DFT results

1. monoclinic ZrO2 (space group P21/c), Nb on Zr's site, charge -1, spin 1, about C1 symmetry, nucleus: Zr with 7 O at 2.05 to 2.29 Å, 3.43 Å from the atom with the most spin: hybrid DFT (HSE06) (remark: not checked against measurements) CQ(⁹¹Zr) -20.5 MHz, EFG asymmetry parameter η 0.67